Compound	Symmetry	System	Method	Remark	Result
amorphous Al2O3 surface at a coverage of 7.2 F atoms per nm²	-	F atom (bonded to W; one of 3 alike) of intact adsorbed WF6, surface coverage 0.90 nm⁻²	r2SCAN on r2SCAN+rVV10 geometries	one small patch, and a learned potential made the glass; the surface is metastable, as it has a lower form; a bond of the surface opens	ground-state Bader charge of F -0.55 e; range of initial-state F 1s core-level shifts among like atoms (max − min) 0.37 eV
bare W(110)	-	F atom (bonded to Mo, and to 2 W of the surface) of intact adsorbed MoF6, coverage 0.88 per nm²	r2SCAN on r2SCAN+rVV10 geometries	partly dissociated, with a bond stretched by over 18%; at best metastable, as a reacted form is lower	ground-state Bader charge of F -0.75 e; Bader charge on F in the core-hole state, including the charge of the hole -0.09 e; ΔN_Bader of the adsorbate (core-hole state minus ground state, overestimates charge transfer) 0.53
bare, unpassivated amorphous InGaZnO4	-	F atom (bonded to Mo; one of 4 alike) of intact adsorbed MoF6, surface coverage 0.86 nm⁻²	r2SCAN on r2SCAN+rVV10 geometries	one small patch, and a learned potential made the glass; partly dissociated, with a bond stretched by over 18%; a bond of the surface opens	ground-state Bader charge of F -0.55 e; range of initial-state F 1s core-level shifts among like atoms (max − min) 0.36 eV
hydroxylated (-111) surface of monoclinic HfO2 with 2.3 terminal and 2.3 bridging OH groups per nm²	-	F atom (bonded to C; F-C 1.36 Å; one of 4 alike) of intact adsorbed hexafluorobutadiene, surface coverage 0.76 nm⁻²	r2SCAN on r2SCAN+rVV10 geometries	a bond of the surface opens	ground-state Bader charge of F -0.63 e; Bader charge on F in the core-hole state, including the charge of the hole 0.07 e; ΔN_Bader of the adsorbate (core-hole state minus ground state, overestimates charge transfer) 0.19; range of initial-state F 1s core-level shifts among like atoms (max − min) 0.82 eV
clean CoSi2(111) surface with Si–Co–Si trilayer termination	-	F atom (bonded to Si of the surface; one of 2 alike) of reacted XeF2 (split into Xe (with no bond to the surface) and 2 × F (on Si)), surface coverage 0.91 nm⁻²	r2SCAN on r2SCAN+rVV10 geometries	other products may be lower	ground-state Bader charge of F -0.85 e; Bader charge on F in the core-hole state, including the charge of the hole -0.08 e; ΔN_Bader of the adsorbate (core-hole state minus ground state, overestimates charge transfer) 0.26
bare (111)-oriented iridium surface	-	F atom (bonded to C; one of 3 alike) of intact adsorbed CF3, surface coverage 0.98 nm⁻²	r2SCAN on r2SCAN+rVV10 geometries	-	ground-state Bader charge of F -0.67 e; Bader charge on F in the core-hole state, including the charge of the hole 0.03 e; ΔN_Bader of the adsorbate (core-hole state minus ground state, overestimates charge transfer) 0.44
an extra F atom in amorphous Ru50Ta50	-	in one cell, at the highest saddle of the easiest endless path, with nearby atoms Ta 2.08, Ta 2.08, Ta 2.17, Ta 2.57, Ta 2.63 Å away	DFT (r2SCAN)	a learned potential made the glass	partial charge on fluorine from Bader analysis -0.85 e; estimated fluorine partial volume v_F 9.9 Å³; maximum host-atom displacement (Ta atom) 0.77 Å
4H-silicon carbide	P63mc	F_{C}, 4H polytype, charge -1, on the C site with 4 Si at 1.88 to 1.90 Å, atom: F with 1 Si at 1.63 Å, part of the defect	DFT (r2SCAN)	-	ground-state Bader charge of F -0.94 e
additional F atom in a-WN	-	in one cell, at the most stable site, with nearby atoms W 2.05, W 2.10, N 2.38 Å away	DFT (r2SCAN)	a learned potential made the glass	partial charge on fluorine from Bader analysis -0.72 e; estimated fluorine partial volume v_F 3.7 Å³; maximum host-atom displacement (W atom) 0.51 Å
bare (0001)-oriented ruthenium surface	-	F atom (bonded to C; F-C 1.38 Å; one of 2 alike) of intact adsorbed hexafluorobutadiene, surface coverage 0.99 nm⁻²	r2SCAN on r2SCAN+rVV10 geometries	-	ground-state Bader charge of F -0.65 e; Bader charge on F in the core-hole state, including the charge of the hole 0.03 e; ΔN_Bader of the adsorbate (core-hole state minus ground state, overestimates charge transfer) 0.75; range of initial-state F 1s core-level shifts among like atoms (max − min) 0.32 eV
alpha-quartz silica	-	(F_{O} + C_{Si}) complex, charge +1, atom: F with 1 Si at 1.60 Å, part of the defect	DFT (r2SCAN)	-	ground-state Bader charge of F -0.84 e
amorphous Si3N4 with 4.3 NH2 and 4.3 NH per nm²	-	F atom (bonded to Si; F-Si 1.60 Å; one of 3 alike) of intact adsorbed SiF4, coverage 0.86 per nm²	r2SCAN on r2SCAN+rVV10 geometries	one small patch, and a learned potential made the glass; the surface is metastable, as it has a lower form; at best metastable, as a reacted form is lower	ground-state Bader charge of F -0.86 e; Bader charge on F in the core-hole state, including the charge of the hole -0.04 e; ΔN_Bader of the adsorbate (core-hole state minus ground state, overestimates charge transfer) 0.11; range of initial-state F 1s core-level shifts among like atoms (max − min) 0.05 eV